Computed values

Compound; Space group; Case; Method; Remark; Result
ordered GeS0.2Se0.2Te0.6; Cm, monoclinic; -; optB88-vdW; -; calculated band gap 0.53 eV
Cs2RbAsF6; Fm-3m, cubic; +1.6% axial strain along [110] at fixed cross-section; HSE06+BSE; -; "binding energy of the lowest direct exciton 1.468 eV; energy of the lowest bright exciton 4.319 eV; refractive index at 589 nm with excitons 1.661"
Al3PAs2; I-4m2, tetragonal; -; PBEsol; -; "lowest optical phonon at the zone centre (negative if imaginary) 88.24 cm⁻¹; mean electronic relative permittivity 9.148; mean lattice thermal conductivity at 300 K 43.57 W/(m K); lattice thermal conductivity across the c axis at 300 K 47.99 W/(m K); mean lattice thermal conductivity at 300 K with a single isotope of each element 43.57 W/(m K); long-wavelength refractive index (mean over directions) 3.025"
Nb3Ru4Cu; I4/mmm, tetragonal; -; r2SCAN; -; "resistivity from phonons at 300 K (in the basal plane) 30.15 μΩ cm; resistivity from phonons at 300 K (along c) 29.52 μΩ cm; electron-phonon coupling constant λ 0.503; electrons' mean free path at 300 K 20.36 nm"
Mg2LaTaSe6; R-3, rhombohedral; -; PET-OMat-S (machine-learned potential); -; formation energy -1.12 eV/atom
CdPbF6; R-3; +1.5% biaxial strain in the (0001) plane; HSE06; doubtful: it relaxed to a cell whose proportions differ from the given one's by over 8%; volume 18.2 Å³/atom
β-Sn; -; -; r2SCAN; -; lowest optical phonon at the zone centre (negative if imaginary) 48.67 cm⁻¹
Pd2CuSn4; R-3m, rhombohedral; strained +1.8% in shear between [0001] and [1-100]; PET-OMAD-S (machine-learned potential); -; lowest optical phonon at the zone centre (negative if imaginary) 56.42 cm⁻¹